initially clean asymmetric-dimer Si(100)-p(2×2) with F added to a coverage of 1.7 × 10¹⁴ atoms/cm², recoil ejection of SiF from the surface, 8.285 eV center-of-mass recoil of SiF along the outward normal, with its Si atom 1.51 Å below the highest atom and 3 Si-Si bonds to the substrate, cell area 1.18 nm², T = 0 K, one trajectory by r2SCAN molecular dynamics -> SiF kinetic energy perpendicular to the surface at 99.76 fs 1.26 eV, SiF kinetic energy perpendicular to the surface at 122.62 fs 1.07 eV